Calculated properties

r2SCAN gives a Ga atom (with a share of the trapped electrons; neighbours O at 1.88, 1.88 and 2.07 Å; nearest metal In at 2.72 Å; 1.45 Å from the defect) at an O vacancy (charge 0; the missing O was bonded to 2 In and 1 Ga; nearest metals Ga at 1.5 Å, In at 2.4 Å, In at 2.5 Å, Zn at 2.9 Å and Ga at 2.9 Å) in amorphous In-Ga-Zn-O (In:Ga:Zn = 2:3:1) (remark: not checked against measurements; a learned potential made the glass; with the core hole its sign may differ) a Ga 1s BE shift (initial state only) vs. mean Ga BE of the defect-free film of -0.01 eV and an initial-state Ga 1s core-level binding energy shift relative to the same atom in the defect-free structure of 0.09 eV.

r²SCAN+rVV10 gives the etch step (*O)2Si(CH3)2 + HF(g) + NH3(g) → (*O)SiF(CH3)2 + *OH + NH3(g) (HF breaking the Si-O back bond, with NH3 as the proton's relay) on a-SiO2 (4.1 Si-CH3/nm²) (Si site with initial bond lengths Si-O 1.64, 1.65 Å and Si-C 1.84, 1.85 Å, breaking the 1.64 Å bond, 1.45 nm² cell) (remark: may include the release of crowding strain; one patch of a glass that a learned potential made; one site of one small amorphous model) a zero-point vibrational energy (ZPVE) correction to the reaction energy, with reactants and products at infinite separation of 0.08 eV.

PBEsol gives W_3 on Si(100)-(2×1) fully terminated by Cl at one Cl per dimer atom (energetically lowest form found, including reactive binding to the surface) (remark: the same calculation in r2SCAN+rVV10 missed its lab check; an atom lies within the surface; includes the cost of raising sunken adatoms to the surface; it reacts with the surface, and a lower structure may well be missing) an average adatom–adatom binding energy per atom of the cluster, isolated-adatom reference (positive = attractive) of 0.89 eV.

PBEsol + non-self-consistent spin-orbit coupling on rescaled r²SCAN geometries gives a free-standing [110] NW (diameter 0.79 nm) of tetragonal zirconium trialuminide (Al3Zr) (space group #139) (D0_23, 16-atom axial repeat (Al12Zr4), T = 300 K, axial transport) (remark: not checked against measurements; very sensitive to the Fermi level; run without spin, though it may be magnetic) a ballistic Landauer conductance of 2.50 G₀, an area-normalized ballistic conductance of 0.399 ×10¹⁵ S/m², a ballistic conductance per unit area relative to bulk of 0.920 and a relative conductivity σ/σ_bulk (constant-τ approximation, same τ for both) of 0.353.

LAK on r²SCAN geometries predicts that an O atom (neighbours Zn at 2.05 Å (which has 4 O), In at 2.09 Å (5 O), In at 2.22 Å (6 O), In at 2.22 Å (6 O); 3.5 Å from the defect) at an O vacancy holding one H (charge -1; as H on metal; the missing O was bonded to 2 In and 1 Zn; nearest metals In at 1.4 Å, In at 2.0 Å, Zn at 3.1 Å, Zn at 3.2 Å and In at 3.7 Å) in amorphous indium zinc oxide with an atomic In:Zn ratio of 2:1 (remark: such values missed their lab check; a learned potential made the glass; metals trap two of the electrons, and in HSE06 such forms are almost never as stable as charge +1; includes a lasting rearrangement of the glass) has a nuclear quadrupole coupling constant C_Q of ¹⁷O of -2.22 MHz and a quadrupolar asymmetry of 0.71.

DD-PBE0 on HSE06 geometries predicts that Si on P's site in zinc-blende GaP (space group F-43m) (charge 0, spin 1/2, about Cs symmetry, nucleus: Ga with 3 P at 2.35 to 2.39 Å and 1 Si at 2.37 Å, 2.37 Å from the atom with the most spin, mean of 2 alike) (remark: probably depends on the cell's size; sensitive to the k-mesh; the isotropic part lacks core polarization) has an isotropic hf interaction constant a of ⁶⁹Ga of -14.4 MHz and a b(⁶⁹Ga) (axial hf term, A∥ = a + 2b) of 5.60 MHz.

r2SCAN predicts that C on the Al site in alpha-alumina (space group #167) (μ_tot(q = +2) = 1 μB, μ_tot(q = +1) = 0 μB) (remark: such values missed their lab check) has an effective mode energy in charge state +2, one-dimensional +2/+1 configuration coordinate of 46 meV, a Franck–Condon relaxation energy in charge state +1 after a vertical transition from charge state +2 of 1.05 eV, a Huang–Rhys factor in charge state +1, starting from the geometry of charge state +2 of 14, an effective mode energy in charge state +1, one-dimensional +2/+1 configuration coordinate of 62 meV and an emission FWHM at 0 K for electron capture in charge state +2 of 0.73 eV.

r²SCAN+rVV10//rev-vdW-DF2 predicts that the reaction TiF4* → TiF3* + F* on Al-terminated γ-TiAl(110) precovered with 6.6 C2H5 per nm² (1.37 nm² of surface per periodic cell) (remark: the same calculation in rev-vdW-DF2 missed its lab check on clean surfaces' barriers; the surface itself rearranges; the layer rearranges into a higher form than its reference, and a lower one may exist; may include a further rebuilding of the surface; any barrier to entering the layer is left out; the slab's lower magnetic state isn't used) has an E_TS relative to the gas-phase reactant of -0.43 eV.

rev-vdW-DF2 predicts that an ordered monolayer of the phosphonic acid C12H24F3O3P (R-PO(OH)2 → RPO3H* + ½ H2, R = 12,12,12-trifluorododecyl) on Al(111) (clean surface) (packing density 4.15 molecules/nm², 2 per supercell) (remark: this kind of calculation missed its lab check) has a height of the monolayer's topmost atom above that of the uncoated surface, excluding hydrogen atoms of 15.9 angstrom.

LAK on r²SCAN+rVV10 geometries gives HfS2, P-3m1 phase, with 5.56% of S replaced by Cl (1.7 × 10^21 cm^-3) (neutral dopants periodically arranged in the layered bulk, cell fixed to the undoped r2SCAN+rVV10 one, spin-orbit interaction omitted) (remark: the same calculation in HSE06 missed its lab check) a calculated E_g(charged) − E_g(neutral) for the undoped host with as many extra electrons in jellium of 0.033 eV, an electron optical mass in the jellium-doped pure host at equal carrier density of 0.751 m₀ and an unscreened free-carrier plasma energy of the undoped crystal with as many electrons and a uniform neutralising background of 1.74 eV.

HSE06 on r²SCAN+rVV10 geometries gives polar orthorhombic (Pca21) HfO2 with Mg on 6.25% of the cation sites and compensating vacancies on 3.12% of the O sites (clamped to the polar phase's (111) plane at +2% biaxial strain, in its own lowest orientation, one quasi-random Hf30Mg2O62 cell) (remark: not checked against measurements) a relative energy (polar Pca2_1 film = 0) of 0.7 meV per formula unit.

harmonic transition-state theory on rev-vdW-DF2 predicts that the reaction chd* → cyclo[CH2CHCHCHCHCH]* + H* on Ru(0001) precovered with 1.3 dmpd per nm² (1.59 nm² cell, chd: 1,3-cyclohexadiene, dmpd: 2,4-dimethylpentadienyl) (remark: this method missed its lab check on clean surfaces' barriers; may be too fast, as any rise to the separated fragments isn't counted) has a log10 k_fwd (s⁻¹) at 200 °C of 12.2, a log10 k_fwd (s⁻¹) at 300 °C of 12.4 and a log10 k_fwd (s⁻¹) at 400 °C of 12.5.

r2SCAN predicts that orthorhombic disilicon dinitride oxide (Si2N2O) (space group #36) (sinoite structure (lattice parameters c < b < a), tension along [010] under uniaxial stress) has a lateral strain normal to both the tensile axis and [100] at 30% elongation of -7.0 %, a lateral strain normal to both the tensile axis and [100] at 31.2% elongation of -7.5 %, a lateral strain normal to both the tensile axis and [100] at 31.9% elongation of -7.5 % and a lateral strain normal to both the tensile axis and [100] at 32.5% elongation of -8.1 %.

r²SCAN+rVV10//rev-vdW-DF2 gives atomic I adsorbed on Ru/Si-terminated CsCl-type RuSi(110) precovered with 16.5 Ru per nm² (0.97 nm² of surface per periodic cell) (remark: the same calculation in rev-vdW-DF2 missed its lab check on clean surfaces; the program warned about an electronic state) a binding energy to the surface (negative if bound) of -4.22 eV and an adsorption energy relative to that on the clean surface (positive = destabilized) of -1.44 eV.

LAK ΔSCF on r²SCAN geometries gives a Ga atom (with a share of the trapped electrons; neighbours O at 1.84, 1.91 and 1.95 Å; nearest metal Ga at 2.39 Å; 2.47 Å from the defect) at interstitial H (charge -1; as a hydroxyl; nearest metals Ga at 2.3 Å, Ga at 2.5 Å, Ga at 2.6 Å, Zn at 2.7 Å and Ga at 2.9 Å) in amorphous gallium zinc oxide with an atomic Ga:Zn ratio of 5:1 (remark: not checked against measurements; a learned potential made the glass; metals trap two of the electrons; without the cell's charged background, about 0.2 eV higher per unit of positive charge) a core-electron binding energy shift ΔCEBE of Ga 2p from the Ga mean in the defect-free film of -0.44 eV.

LC-ωPBE-D3(BJ)/SMD//B3LYP-D4 predicts that OH⁻ attack on a MoO2(OH)-OMoO2OH cluster representing MoO3 with Mo–O bond rupture in aqueous medium (no further explicit waters, etchant at 1 mol/L, hydrolysis) (remark: this method missed its lab check; the metal has fewer neighbors than in many solids, so may react far more easily than its film; the metal may hold too few waters; with so few waters the barrier may be far off; ωB97M-V's barriers on metals are below measured ones; forms with a further bridge, which can be much lower, were left out) has a Gibbs free energy barrier at 25 °C (largest rise from the reactants or any preceding minimum) of 22.1 kJ mol⁻¹ and a log10 k (Eyring, per bond, k in s⁻¹, 25 °C, 1 M etchant) of 8.9.